Calculated properties

When In2O3:As (Ia-3, [As] = 9.5×10²⁰ cm⁻³, 3.12% of In sites) (periodic array of neutral dopants, site beside 6 O, at the undoped r2SCAN lattice, site symmetry 1, no spin-orbit coupling) is calculated with TASK on r²SCAN geometries (remark: not checked against measurements; another form is close in energy, and other methods may prefer it), the shift on doping of the fourth-lowest level into which the valence band edge splits is 0.099 eV and the spectral weight of the fourth-lowest level into which the valence band edge splits is 50 %.

When 3.0×10²¹ cm⁻³ O-doped SiC (polytype 4H, P63mc, Si-site dopant fraction 6.25%) (periodic array of neutral dopants, site beside 4 C (quasi-cubic), at the undoped r2SCAN lattice, site symmetry m, no spin-orbit coupling) is calculated with LAK on r²SCAN geometries (remark: not checked against measurements; the structure may be peculiar to so small a cell; another form is close in energy, and other methods may prefer it; the valence band edge is ill-defined), the shift on doping of the fourth-lowest level into which the valence band edge splits is 0.489 eV and the spectral weight of the fourth-lowest level into which the valence band edge splits is 26 %.

We ran HSE06 on r²SCAN geometries on c-SrTiO3:H (Pm-3m) with H_O on 4.17% of O sites, 2.1×10²¹ cm⁻³ (periodic array of neutral dopants, at the undoped r2SCAN lattice, no spin-orbit coupling) (remark: not checked against measurements) and found that its shift on doping of the fourth-lowest level into which the valence band edge splits is -0.023 eV and its spectral weight of the fourth-lowest level into which the valence band edge splits is 33 %.